At the vdW-DF3-opt1 level, orthorhombic Ba2Sr2ZnCd [Amm2, orthorhombic] shows a formation energy of -0.2 eV/atom.

At the HSE level, orthorhombic MgHg3O4 [Cmmm, orthorhombic] shows a volume of 13 Å³/atom.

According to r²SCAN, tetragonal BeAu2SiSe4 [I-42m, tetragonal] (remark: doubtful: the gap is so narrow that the bands may be inverted) has an electron effective mass of 0.06 m_e.

According to SevenNet-0 (machine-learned potential), rhombohedral Li2SiTeO6 [R3, rhombohedral] has a formation energy of -1.9 eV/atom.

At the PBEsol+DMFT level, trigonal TiWVC3 [P3m1, trigonal] shows a calculated band gap of 0.0 eV.

According to mBEEF, rhombohedral Ca2Rh3As [R-3m, rhombohedral] (-0.5% biaxial strain in the (0001) plane) has a density of states within about 0.2 eV of the Fermi level of 0.471 states/eV per atom, an energy relative to the unstrained cell of 0.746 meV/atom and a mean in-plane stress, positive in tension of -1.139 GPa.

According to SevenNet-0 (machine-learned potential), rhombohedral CsLi2RhCl6 [R-3, rhombohedral] (at 6 GPa) has a lowest optical phonon at the zone centre (negative if imaginary) of 50.08 cm⁻¹.

According to HSE, tetragonal BaAlAgGe2 [I-4m2, tetragonal] (on the lattice of BaMgAgGe2) has a calculated band gap of 0.0 eV.

At the r²SCAN level, tetragonal Ti2FeCoAl8 [I4/mmm, tetragonal] shows a transverse speed of sound in a polycrystal of 4.058 km/s and an elastic Debye temperature of 554.1 K.

According to r²SCAN+D4, rhombohedral In3Ga2P2Sb3 [R3m, rhombohedral] (+1% uniaxial strain along [0001]) has a volume of 29 Å³/atom.

According to GGA-PBEsol, tetragonal VGeO4 [I-4, tetragonal] (-2% uniaxial strain along [001]) (remark: without LO-TO splitting) has a highest zone-center phonon of 833 cm-1.

According to rVV10, Ti2Pt2S3Se5 [Pm] (+2.25% uniaxial strain along [001], other dimensions held) has a density of states within about 0.4 eV of the Fermi level of 0.298 states/eV per atom, an energy relative to the unstrained cell of 1.034 meV/atom and a uniaxial stress, positive in tension of 0.703 GPa.

According to r²SCAN, tetragonal AgCuIn2S4 [I-42m, tetragonal] (remark: without LO-TO splitting) has a highest zone-center phonon of 325 cm-1.

When TeO3 (R-3c) is measured, the formation enthalpy is -348 kJ/mol (298 K). At the GGA-PBEsol level, beta-tellurium trioxide (remark: doubtful: two programs disagree under PBEsol) shows a formation energy of -0.9 eV/atom.

At the GGA-PBEsol level, rhombohedral In2Al2P3As [R3m, rhombohedral] (+1% uniaxial strain along [0001]) (remark: doubtful) shows a mean electronic relative permittivity of 10.17 and a long-wavelength refractive index (mean over directions) of 3.188.

According to HSE, orthorhombic HfTi2Cr [Immm, orthorhombic] has a density of states within about 0.2 eV of the Fermi level of 0.703 states/eV per atom and a mean Fermi velocity of 3.676 10⁵ m/s.